First-principles data

HISS+SOC run on KAuCl2 (C2/m, #12), (1 0 0) face, 8.1 Å thick film finished: ionization potential = 7.6 eV
HSE06 run on HgGaTeI, 2D sheet (remark: doubtful) finished: ionization potential = 6.0 eV
r²SCAN run on KNaNbOF5 (P4/nmm, #129), (1 0 0) face, 8.9 Å thick film finished: ionization potential = 8.3 eV
HSE06 run on CsHSe (P21/m, #11), (0 1 0) face, 11.1 Å thick film finished: ionization potential = 4.9 eV
TM run on Ge2Si10H3, 2D sheet finished: ionization potential = 4.5 eV
LDA run on GeAs2, 2D sheet finished: ionization potential = 5.3 eV
HSE06 run on HgPH3 (P21/m, #11), 2D sheet, 1 monolayer finished: ionization potential = 5.9 eV
WC run on LiAs (P21/c, #14), (1 0 0) face, 10.2 Å thick film finished: ionization potential = 3.7 eV
r²SCAN run on Mg2HgZn2Te5 (Imm2), (100) surface, 4.4 Å film finished: ionization potential = 5.7 eV
HSE06 run on PtPd3Te8 (P-3m1), (10-10) surface, 3.5 Å film (remark: doubtful: this k-mesh is coarse for a metal) finished: ionization potential = 4.9 eV
PBEsol run on LiCl, thin film exposing the (110) face, ca. 12 Å thick, outermost lithium exchanged for silver finished: ionization potential = 5.9 eV
r²SCAN run on CuMnBiSe3 (P21/m), (001) surface, 16.5 Å film (remark: not the ground state) finished: ionization potential = 5.3 eV
r²SCAN run on Ca2V2O7 (C2/m, #12), (1 1 0) face, 11.2 Å thick film finished: ionization potential = 7.0 eV
r²SCAN run on Rb2PdF3Cl (Amm2), (110) surface, 7.1 Å film finished: ionization potential = 5.1 eV
vdW-DF-cx run on KPF6 (R-3), (11-20) surface, 11.0 Å film finished: ionization potential = 8.9 eV
HSEsol run on Y2NBi (P4/nmm, #129), (1 0 0) face, 4.5 Å thick film finished: ionization potential = 3.9 eV